Crystal; System; Theory; Remark; Activation energy of the defect's diffusivity (charge +1, 100 to 400 °C) [eV]; Log10 of the diffusivity's Arrhenius prefactor in cm²/s (charge +1, 100 to 400 °C)
interstitial H in amorphous InGaZnO4 of low density (4.75 g/cm³); 168-atom sample no. 6; HSE06 (relaxed in HSE06) + transition-state theory with r2SCAN prefactors; "a learned potential made the glass; the activation energy is too high, to judge by measurements"; 1.42; -1.6